r2SCAN molecular dynamics run on dimerized Si(100) (2×1) with a single Cl chemisorbed on every dimer atom, one impact of a neutral 25 eV Kr atom, at normal incidence onto a 0 K slab, aimed 0.1 Å from the highest Si, flight line 0.75 Å from Cl (1.9 Å above the top) and 0.10 Å from Si (at the top), depth below the top host atom, heights above it negative (remark: one trajectory, not a mean) finished: instantaneous slab kinetic energy (t = 56.4 fs) = 15.57 eV, instantaneous slab kinetic energy (t = 73.4 fs) = 13.62 eV, instantaneous slab kinetic energy (t = 122.7 fs) = 8.35 eV, instantaneous slab kinetic energy (t = 248.4 fs) = 5.68 eV, instantaneous slab kinetic energy (t = 371.4 fs) = 5.64 eV, instantaneous slab kinetic energy (t = 449.4 fs) = 3.98 eV